Computed values

## clean (111) surface of platinum, adsorbed product of the step MoOCl4 → MoOCl3* + Cl*, adsorbed at a surface density of 0.94 × 10¹⁴ per cm²
r2SCAN on r2SCAN+rVV10 geometries results
remark: the program warned about the relaxation's electronic state; the product may have lower forms
Φ (with adsorbate): 5.95 eV

## clean (111) surface of iridium, adsorbed product of the step WF6 → WF5* + F*, adsorbed at a surface density of 0.98 × 10¹⁴ per cm²
r2SCAN on r2SCAN+rVV10 geometries results
remark: the product may have lower forms
Φ (with adsorbate): 6.50 eV

## clean (100) surface of copper, adsorbed product of the step N2H4 → NHNH2* + H* (N2H4 dissociates at a bond to H), adsorbed at a surface density of 0.99 × 10¹⁴ per cm²
r2SCAN on r2SCAN+rVV10 geometries results
remark: the product may have lower forms
Φ (with adsorbate): 3.73 eV

## NH/TiN(111) (1 ML, bulk-continuation N sites), intact adsorbed AlMe2(OiPr), adsorbed at a surface density of 1.08 × 10¹⁴ per cm²
r2SCAN on r2SCAN+rVV10 geometries results
remark: an idealized termination
Φ (with adsorbate): 3.67 eV

## clean (110) surface of tungsten, intact adsorbed SiH4, adsorbed at a surface density of 0.88 × 10¹⁴ per cm²
r2SCAN on r2SCAN+rVV10 geometries results
remark: partly dissociated, with a bond stretched by over 18%; at best metastable, as a reacted form is lower
Φ (with adsorbate): 4.68 eV

## clean (111) surface of aluminum, adsorbed product of the step NH3 → NH2* + H* (NH3 dissociates at a bond to H), adsorbed at a surface density of 0.91 × 10¹⁴ per cm²
r2SCAN on r2SCAN+rVV10 geometries results
remark: the product may have lower forms
Φ (with adsorbate): 3.86 eV

## adsorbate-free CoSi₂(111) cut to expose an intact Si-Co-Si sandwich layer, intact adsorbed WCl5, adsorbed at a surface density of 0.91 × 10¹⁴ per cm²
r2SCAN on r2SCAN+rVV10 geometries results
remark: may be in another magnetic state; at best metastable, as a reacted form is lower
Φ (with adsorbate): 5.57 eV